{"formula": "CaAuAs", "sg": "P-62m", "xc": "r2SCAN+D3(BJ)", "remark": "doubtful: it includes the strain energy of another functional's geometry", "E − E(P-6m2) [meV/atom]": 14.78}